Calculated properties

Formula	Symmetry	System	Functional	Remark	Anisotropic component (A∥ − A_iso)/2 of the ⁹¹Zr hyperfine tensor [MHz]
monoclinic ZrO2	P21/c	Si on Zr's site next to interstitial O, charge -1, spin 1/2, about C1 symmetry, nucleus: Zr with 8 O at 2.07 to 2.40 Å, 2.26 Å from the atom with the most spin	DD-PBE0 on HSE06 geometries	this charge is never the stable one; the isotropic part lacks core polarization	0.35
HfZrO4	Pc	Al on Hf's site next to W on Hf's site, polar orthorhombic phase, Hf and Zr in alternate (001) planes, charge -2, spin 3/2, about C1 symmetry, nucleus: Zr with 7 O at 2.04 to 2.24 Å, 3.39 Å from the atom with the most spin	PBEsol on HSE06 geometries	hardly checked against measurements for such a metal; the isotropic part lacks core polarization	0.29